Computed values

crystal & space group & case & functional & workfunction [eV] \\
\hline
Sc5RuAl4 & P4/mmm & (110) surface, 7.0 Å film & DFT (r2SCAN) & 4.0 \\
Pd$_2$Au$_3$Sn$_2$ (010) & No. 12 & 5.2 Å film & hybrid DFT (HSE06) & 4.6 \\
ZrAuZn$_2$ & - & (110)-oriented slab, about 9 Å thick, with Ga for the outermost Zn & DFT (PBEsol) & 4.3 \\
Ir$_4$Rh$_4$Ni & - & (110)-oriented slab, about 11 Å thick (on the ordered crystal's own axes), with Zn for the outermost Ir & HISS & 4.9 \\